## rocksalt MgO, Sr incorporated on the Mg sublattice, 1 of 27 replaced
r2SCAN results
lattice parameter along the a axis: 4.245 Å
⟨d⟩ from the doped site to its 6 NNs: 2.299 Å
change in average atomic volume: 3.608 %

## Zr11Y (P6/mmm, hexagonal), neutral missing Zr atom (next to 12 Zr), cell size N_atoms = 36
r2SCAN+SOC results
density of states within about 0.4 eV of the Fermi energy: 1.170 states/eV per atom

## ordered Ga0.8Al0.2As (010) surface (Cm, monoclinic), 4.0 Å thick film
r2SCAN+D3(BJ) results
CBM depth below vacuum: 3.59 eV

## ordered inverse spinel TiMg2O4
mBJ results
theoretical maximum gap around the Fermi energy: 4.596 eV
theoretical energy of the lowest unoccupied state relative to the highest occupied state: 4.596 eV

## rutile MgF2 (P42/mnm), Bi substituting for Mg, 1 in 8
PBEsol results
remark: doubtful: differences from other cells or methods may come from unequal k-meshes, smearings or other settings
largest single-site spin moment (m_max): 0.197 μ_B

## AlZnCu4 (010) surface (C2/m, monoclinic), 3.5 Å thick film
LDA results
remark: doubtful
density of states within about 0.2 eV of the Fermi energy: 0.505 states/eV per atom

## AlZn2AgSc4 (R-3m, rhombohedral), neutral missing Al atom, 32-atom cell, chemical potentials of the pure elements
HSE06 results
remark: doubtful: it includes the strain energy of another functional's geometry
formation energy: 2.08 eV

## GaZnPdRh (110) surface (P4mm, tetragonal), 8.6 Å thick film
HSE12 results
density of states within about 0.2 eV of the Fermi energy: 0.244 states/eV per atom

## Ni16Fe6CoMn (Cmmm, orthorhombic)
HSE06 results
atomic volume: 11.4 Å³/atom

## TiV2Ir (F-43m), neutral Ti-on-V antisite (next to 4 Ir and 4 V), 32-atom cell
r2SCAN results
mean outward NN displacement Δr around the defect: 0.027 Å
largest displacement of a host atom: 0.043 Å

## Ta2Si (I4/mcm, tetragonal), Au incorporated on the Si sublattice, 1 of 8 replaced
LDA results
remark: doubtful: it includes the strain energy of another functional's geometry
substitution energy: 1.96 eV

## ordered TaW0.5Mo0.5 (P4mm, tetragonal)
r2SCAN results
enthalpy of formation: -0.11 eV/atom

## ordered EuRhAl4Si1.5Ge0.5 (I4mm, tetragonal)
r2SCAN results
remark: doubtful: it includes the strain energy of another functional's geometry
enthalpy of formation: -0.65 eV/atom

## AgPd3Hf2 (P4mm, tetragonal), neutral interstitial C, cell size N_atoms = 24
HSE12s results
density of states within about 0.4 eV of the Fermi energy: 0.259 states/eV per atom

## FrLiMgTe2 (I-4m2), (100) surface, 6.9 Å film
HISS results
remark: doubtful: the cells may differ in a second way, such as a distortion that only some of them made, so their differences needn't come from the stated change
theoretical band gap: 2.13 eV

## V10Mo (C2/m), (100) surface, 5.3 Å film
r2SCAN results
mean distance to the closest neighbouring atom: 2.403 Å
separation of the film's two opposite outermost atomic planes: 4.527 Å
shortest interatomic contact: 2.313 Å